Calculated properties

crystal & symmetry & theory & result & expt. \\
\hline
TlPuS2 & P63/mmc & r²SCAN+rVV10 & theoretical smallest direct gap 0.70 eV; theoretical fundamental gap including spin–orbit effects 0.28 eV & - \\
tetragonal CoAcSr2O5 & I4/mcm & HSE06 hybrid DFT & theoretical smallest direct gap 2.70 eV; theoretical fundamental gap including spin–orbit effects 2.70 eV & - \\
triclinic VPb2O2F5 & P-1 & HSE06 hybrid DFT & theoretical smallest direct gap 3.94 eV; theoretical fundamental gap including spin–orbit effects 3.83 eV; theoretical direct band gap with SOC 3.90 eV & - \\
cubic Rb2Mn2S3O12 & P213 & HSE06 hybrid DFT & theoretical smallest direct gap 6.24 eV & - \\
monoclinic U2O3Br4 & C2/m & HSE06 hybrid DFT & theoretical smallest direct gap 2.79 eV & - \\
BaCu2V2O8 & P-1 & r²SCAN+U & theoretical smallest direct gap 1.95 eV & - \\
triclinic CaNpO8Se2 & P-1 & r2SCAN meta-GGA & theoretical smallest direct gap 1.31 eV; theoretical fundamental gap including spin–orbit effects 0.99 eV & - \\
monoclinic VO2 & C2/m & GW (G0W0@r²SCAN) & theoretical smallest direct gap 1.09 eV; theoretical fundamental gap including spin–orbit effects 0.64 eV; absolute energy difference between the majority- and minority-spin VBMs 2.73 eV; energy separation between the spin-up and spin-down conduction band minima 0.48 eV; Z(VBM) 0.65; spectral weight of the quasiparticle peak at the CBM 0.65 & VO2 (monoclinic M1, P21/c): band gap 0.7 eV (approximate, insulating phase below 68 C) \\